Computed values

At the r²SCAN level, Sc6Ir5Ag (Immm) shows an imaginary part of the interband dielectric function at 3 eV of 7.2 and an imaginary part of the interband dielectric function at 5 eV of 15.
According to r²SCAN, Pd5PtSb2 (Pbam) has a colour parameter L* of 84, an a* coordinate in CIELAB color space of -2, a colour coordinate b* of 4 and a metric chroma C*_ab of 4.